DFT results

## V3BaO8 (P2_1/m)
Meep, on r²SCAN+U with the gap of HSE06 results
polarization extinction ratio (PER) of the wire grid at 365 nm: 3.5 dB
wire-grid transmittance T at λ = 365 nm: 88 %

## In2SiS3 (P-1)
r²SCAN+rVV10 results
average volume per atom: 25.1 Å³ per atom

## Mo3Mg2O8 (P6_3mc), (0001) slab
r²SCAN+U results
remark: may be polar
surface energy γ: 1.36 J/m²

## HfAsH (P-6m2)
r²SCAN+rVV10 results
incompressibility: 148 GPa